First-principles data

With harmonic transition-state theory on optB88-vdW//rev-vdW-DF2, we obtain for the CH3C(O)CHCHCHCH* + O* → CH3C(O)CHCHCHC* + OH* step on the (0001) surface of Ru (remark: the same calculation in rev-vdW-DF2 missed its lab check on barriers; close to its periodic image, so may depend on the cell's size) a log10 of the forward rate constant in s⁻¹ at 200 °C, per site at unit coverages of -1.3, a log10 of the forward rate constant in s⁻¹ at 300 °C, per site at unit coverages of 1.2, a log10 of the forward rate constant in s⁻¹ at 400 °C, per site at unit coverages of 3.0 and a common logarithm of the rate constant of the back reaction in s⁻¹ per site, at 300 °C and unit coverages of 4.6.
With HSE06, we obtain for interstitial H near the interfaces of Hf0.5Zr0.5O2 over SiO2 on Si(001) (4.8 Å into the amorphous Hf0.5Zr0.5O2 from interface 2, the first interface of SiO2 with Hf0.5Zr0.5O2, bonded to 1 O at charge +1, bonded to 1 Hf + 2 Zr at charge -1) (remark: one site in one model; shallow levels aren't counted) a stable defect charge at EF − EV = 0, with EV that of Si of 1 e and a stable defect charge at the n-type limit of the Si gap (EF = E_CBM) of -1 e.
Calculations on the surface step SiF3(ads) → SiF2(ads) + F(ads) on CsCl-structured RuSi(110) with mixed Ru/Si termination with harmonic transition-state theory on r2SCAN+rVV10//rev-vdW-DF2 (remark: the same calculation in rev-vdW-DF2 missed its lab check on barriers) yield a log10 of the forward rate constant in s⁻¹ at 200 °C of 1.5, a log10 of the forward rate constant in s⁻¹ at 300 °C of 3.5, a log10 of the forward rate constant in s⁻¹ at 400 °C of 4.9 and a common logarithm of the rate constant of the back reaction in s⁻¹ per site, at 300 °C and unit coverages of 10.1.
With ωB97M-V//PBE0-D3(BJ), we obtain for the gas-phase reaction Hf(CH2SiMe3)Cl3 → HfCl3 + CH2SiMe3 (remark: not checked against measurements) an enthalpy of bond dissociation at 298 K of 339.8 kJ mol⁻¹, a Gibbs free energy of reaction at 298 K and 1 bar of 282 kJ mol⁻¹, a Gibbs free energy of reaction at 500 K and 1 bar of 242 kJ mol⁻¹ and a Gibbs free energy of reaction at 700 K and 1 bar of 202 kJ mol⁻¹.
Calculations on the reaction Mo(CH2CHCH2)Cp(CO)2* + O* → Mo(CH2CHCH)Cp(CO)2* + OH* on Mo(110) with rev-vdW-DF2 (remark: this method puts whole depositions too far uphill) yield a reaction energy with each species adsorbed separately of -0.02 eV.
Calculations on a surface Si atom (bonded to 3 Co and 3 Si, and to N of the adsorbate; level with the adsorbate-free surface's top heavy atom) beside intact adsorbed HNEt2 on pristine CoSi2(111) terminated by a complete Si–Co–Si triple layer (coverage 0.91 per nm²) with r2SCAN on r2SCAN+rVV10 geometries yield a net Bader charge of the silicon atom in the ground state of 0.88 e and a final-state partial charge on Si from Bader analysis, including the charge of the core hole of 0.02 e.
Calculations on Si_i diffusion in Ti (P6_3/mmc) with PBEsol on r2SCAN geometries (remark: not checked against measurements) yield a solution energy at the highest saddle point, relative to bulk Si of 0.88 eV.
Calculations on C at the Σ9 (114)[1-10] symmetric tilt grain boundary in fcc Rh (one solute atom per 1.23 nm²) with r2SCAN (remark: this method missed its lab check) yield a solute trapping energy at the most stable trap site relative to an interstitial site in bulk Rh, negative if trapped of -0.56 eV.
With r2SCAN+SOC, we obtain for Ti2Ni-type CoHf2 (r2SCAN structure) an areal ballistic conductance for transport normal to the (001) plane of 0.263 ×10¹⁵ S/m², an areal ballistic conductance for transport normal to the (110) plane of 0.286 ×10¹⁵ S/m² and an areal ballistic conductance for transport normal to the (111) plane of 0.299 ×10¹⁵ S/m².
Calculations on the etch step *IrBr + *Br → IrBr2(g) (the Ir is an adatom, and takes Br from the terrace) on Ir(111) with a terrace Br coverage of 3.9 nm⁻² (1.02 nm² cell) with r2SCAN+rVV10 yield an Ir-Br separation at the saddle point (bond formed in the reaction) of 3.31 Å, a r‡(Ir-Br), shorter of two cleaved bonds of 3.01 Å, an Ir–Br distance at the saddle point, longer of two bonds broken by the reaction of 3.40 Å and a lower bound on the imaginary frequency of the transition state of 51 1/cm.
With r2SCAN+rVV10, we obtain for wurtzite AlN with 33.3% Er on the cation sublattice (stress-free, one quasi-random Al32Er16N48 cell, single domain) a frozen-ion piezoelectric constant e33 of -0.51 C/m², an e33^int of 2.60 C/m² and a clamped-ion elastic constant C33 of 364 GPa.
Calculations on the reaction 1/2 N2(g) → N(surface) on N-covered Cu(110) at a coverage of 16.7 N atoms/nm², starting from the clean surface (0.72 nm² cell) with RPBE//r2SCAN+rVV10 (remark: r2SCAN+rVV10 missed its lab check; a rebuilt layer, which a real surface needn't reach; the slab may be too thin) yield a mean differential reaction energy over the range from zero to this coverage of 1.33 eV and an average ΔE of reaction over the coverage range from 11.2 per nm² to the present coverage of 1.46 eV.
Calculations on the gas-phase dissociation SiF3(NMe2)⁺ → SiF3⁺ + NMe2 with ωB97M-V//ωB97X-D3(BJ) (remark: not checked against measurements) yield an energy of dissociation at 0 K of 4.64 eV.
With r2SCAN+rVV10, we obtain for a substrate-free HfO2 film with a thickness of 6 cation layers, cut parallel to the (001) plane of the polar Pca21 crystal (polar axis c, 1×2 cell, with 2 × (OH⁻ added on the positive face and H⁺ added on the negative face), doped with 1 Ca for Hf and 1 O vacancy per 52 Å² cell, dopants in the outermost cation layer at the polarization's positive face) (remark: not checked against measurements) an average ECN of Ca of 5.0, a ⟨d_bond⟩ of Ca of 2.394 Å, a mean Ca Bader charge of 1.64 e, a distance from the O vacancy to the nearest Ca atom of 2.13 Å and a change in bond vectors far from the dopant atoms (mean) of 0.02 Å.
With LAK + Boltzmann transport with a constant mean free path, we obtain for CGaY3 (Pm-3m) (r2SCAN structure) (remark: the same calculation in r2SCAN missed its lab check; its Fermi surface is small, so slight doping could change this greatly) an ordinary RH (295 K, B → 0) of -166 ×10⁻¹⁰ m³/C.
Calculations on a vacuum-separated Hf0.5Zr0.5O2 (111) slab containing 2 cation layers and constructed from the monoclinic structure (space group P21/c) (Hf and Zr in alternate planes, in-plane lattice relaxed, with areas as cut, bare) with r2SCAN+rVV10 (remark: not checked against measurements; the film left that phase as it relaxed, and what it became depends on the search) yield a ⟨d_bond⟩ in cation layer 1 from the surface (both faces averaged) of 2.148 Å.
Calculations on bis(ethylcyclopentadienyl)ruthenium adsorbed on a full inhibitor layer of 1,3-dimethylimidazol-2-ylidene (bound by IMe → C5H7N2* + ½ H2; 3.4 per nm²), less one molecule per cell, on clean TiN(100) surface (1.78 nm² cell, gas at 10 Pa) with transition-state theory on rev-vdW-DF2//r2SCAN+rVV10 (remark: not checked against measurements; with estimated vibrations) yield a log10 θeq of the intact molecule at 250 °C, neglecting reactions of -7.5.
With PBEsol ΔSCF on r2SCAN+rVV10 geometries, we obtain for a C atom (in C2H5S; bonded to 2 H, C and S) of the adsorbed product of the step OH* + EtSH → SEt* + H2O on a-SiO2 (4.1 OH/nm²) (coverage 0.69 per nm²) (remark: its lab check passed, but had no case like this; one small patch, and a learned potential made the glass; the surface is metastable, as it has a lower form; the product may have lower forms) a C 1s binding energy (referenced to the vacuum level of the adsorbate-free surface, calibrated to one measured line) of 291.16 eV.
Calculations on polar orthorhombic (Pca21) HfO2 with Y on 6.25% of the cation sites and compensating vacancies on 1.56% of the O sites, with the dopants filling adjacent cation planes in turn, normal to the polar phase's c axis (stress-free, Hf30Y2O63 cell, single domain, axis 1 the long one and 3 along the polarization as counted from fluorite) with r2SCAN+rVV10 (remark: not checked against measurements) yield an elastic stiffness constant C11 of 394 GPa, an elastic stiffness constant C22 of 400 GPa, an elastic stiffness constant C33 of 389 GPa, an elastic stiffness constant C23 of 131 GPa, an elastic stiffness constant C13 of 118 GPa and an elastic stiffness constant C12 of 156 GPa.
With ωB97X-D3(BJ), we obtain for gaseous AlCl(SH)⁻ (singlet, anion of: chloro(sulfanyl)aluminium) a q_Hirshfeld(Al) of -0.18 e, a q_Hirshfeld(Cl) of -0.42 e and a sum of Hirshfeld atomic charges over the SH fragment of -0.40 e.
Calculations on the gas-phase ligand exchange ScBr3 + Zn(C2H5)2 → Sc(C2H5)Br2 + Zn(C2H5)Br with r2SCAN-D4//ωB97X-D3(BJ) (remark: not checked against measurements) yield a ΔH of reaction at 298 K of 18.8 kJ mol⁻¹.
Calculations on gaseous Ca(O2CH)2 (name: bis(formato)calcium) with ωB97X-D3(BJ) yield a q_Hirshfeld(Ca) of 0.89 e and a Hirshfeld charge on each formato ligand of -0.45 e.
Calculations on Hf on C's site in 3C-SiC (F-43m) (charge +2, Hf relaxed off the site, like an interstitial beside a vacancy) with HSE06 (remark: from a small supercell, whose images affect the defect strongly) yield an interatomic distance from Hf to each of its 3 nearest C among the neighbours of Hf and of its original site of 2.15 Å, a Hf–C stretching force constant for the 3 nearest C atoms among the neighbors of Hf and of its initial site of 11.3 eV/Å², an interatomic distance from Hf to each of its 3 nearest Si among the neighbours of Hf and of its original site of 2.34 Å, a Hf–Si stretching force constant for the 3 nearest Si atoms among the neighbors of Hf and of its initial site of 19.0 eV/Å², an interatomic distance between Hf and the 4th nearest of the silicon atoms neighboring it or its starting position of 3.00 Å and a stretching constant k(Hf–Si) for the 4th nearest Si among atoms neighboring Hf or its starting site of 1.7 eV/Å².
Calculations on tetrakis(dimethylamido)hafnium adsorbed on a full inhibitor layer of ethanol (bound by EtOH + OH* → C2H5O* + H2O; 5.9 per nm²), less one molecule per cell, on a-HfO2 (6.7 OH/nm²) (1.19 nm² cell) with rev-vdW-DF2//r2SCAN+rVV10 (remark: not checked against measurements; one patch of a glass that a learned potential made) yield a non-dissociative adsorption energy (negative if bound) of -0.70 eV.